[DFT-r2SCAN] (331)-oriented cubic HfTaCo2 surface (#225): work function = 3.76 eV
[DFT-r2SCAN] (100)-oriented tetragonal Ni9Sn surface (#83): work function = 4.58 eV
[DFT-r2SCAN] (111)-oriented monoclinic Co3Si5 surface (#12), non-spin-polarized: work function = 4.97 eV
[DFT-r2SCAN] (201)-oriented monoclinic V4Rh surface (#12): work function = 3.97 eV
[DFT-r2SCAN] Ca2Ni2O5 (Pbam), (100) surface: work function = 5.69 eV
[DFT-r2SCAN] (112)-oriented orthorhombic Tc2MnB surface (#63): work function = 4.63 eV
[DFT-r2SCAN] (112)-oriented tetragonal TiMoAl6 surface (#123): work function = 4.36 eV
[DFT-r2SCAN] MnFeCoSi (F-43m), (110) surface: work function = 4.86 eV
[DFT-PBEsol] (0001)-oriented hexagonal MgCr2C surface (#194): work function = 3.08 eV
[DFT-r2SCAN] (01-13)-oriented trigonal CaZr2CN2 surface (#164): work function = 2.48 eV
[DFT-r2SCAN] (110)-oriented tetragonal CaMn4C4 surface (#87): work function = 1.42 eV
[DFT-r2SCAN] Fe2Co4AlGe (R-3m), (11-20) surface: work function = 4.67 eV
[DFT-r2SCAN] (02-21)-oriented rhombohedral W4Tc surface (#166): work function = 4.22 eV
[DFT-r2SCAN] Cr5Si3 (I4/mcm), (100) surface: work function = 3.85 eV
[DFT-r2SCAN] (111)-oriented spinel CuRh2Se4 surface: work function = 4.94 eV
[DFT-r2SCAN] (110)-oriented cubic CoIr7 surface (#225): work function = 4.97 eV
[DFT-PBEsol] (10-12)-oriented trigonal Zr2Nb3Fe7 surface (#164): work function = 4.03 eV
[DFT-r2SCAN] (102)-oriented orthorhombic Y2RhSb surface (#62): work function = 3.24 eV
[DFT-PBEsol] (111)-oriented tetragonal NiPd2Cu surface (#123): work function = 5.17 eV
[r²SCAN+rVV10] (10-13)-oriented hexagonal FrHgSb surface (#194): work function = 3.34 eV
[DFT-r2SCAN] (10-11)-oriented hexagonal Mn3Al surface (#194): work function = 3.91 eV
[r²SCAN+rVV10] (110)-oriented cubic Mn2NbSi surface (#225): work function = 4.71 eV
[r²SCAN+rVV10] (110)-oriented tetragonal Cr3Mn2 surface (#139): work function = 4.75 eV
[DFT-r2SCAN] CrFe2P3 (Pnma), (031) surface: work function = 5.24 eV
[DFT-r2SCAN] (111)-oriented tetragonal triniobium aluminide surface (#86): work function = 4.01 eV
[DFT-r2SCAN] (210)-oriented tetragonal Ta4C3 surface (#91): work function = 3.53 eV
[DFT-r2SCAN] (101)-oriented triclinic CoPd5Si2 surface (#2): work function = 4.60 eV
[DFT-PBEsol] (10-12)-oriented hexagonal TiNb3VTe2Se6 surface (#194): work function = 4.63 eV
[DFT-r2SCAN] (112)-oriented tetragonal Ti2Mn4AlSi surface (#123): work function = 4.21 eV
[DFT-r2SCAN] HfTi2C3 (Immm), (010) surface: work function = 4.41 eV
[DFT-r2SCAN] (211)-oriented L21 Pd2TiIn surface: work function = 4.15 eV
[DFT-r2SCAN] HfN2 (I4/mcm), (111) surface: work function = 4.53 eV